La5Si3 (P6_3/mcm) / r2SCAN / V_zz(Si): 2.56 ×10²¹ V/m² / η_Q(Si): 0.24